Computed values

## an isolated pair of neutral Hf and Hg atoms, lowest electronic state found, spin-unrestricted
scalar-relativistic r²SCAN results
net number of unpaired spins (2.8 Å apart): 2